First-principles data

| formula | symmetry | method | theoretical energy band gap [eV] |
|---|---|---|---|
| MnGe2Cl6 | C2/m | HSE06 | 3.9 |
| IrNiMo | P21/m | r²SCAN | 0.0 |
| AuPt5Ca6 | Immm | r²SCAN | 0.0 |
| ordered MgIn0.5Ga4.5 | P4/mmm | r²SCAN | 0.0 |
| TaCr3Ag2S8 | R-3m | HSE06 | 0.7 |
| ScMnCo | Imma | r²SCAN | 0.0 |
| AlMoCo2 | P4/mmm | r²SCAN | 0.0 |
| C6H5CuN4O2S | P21/c | HSE06 | 2.1 |